Computed values

r²SCAN run on Mo3Ni3C (space group Fd-3m) finished: states at the Fermi level = 1.10 per eV per atom
r²SCAN run on Pd3Bi (space group Pmmn) finished: states at the Fermi level = 0.49 per eV per atom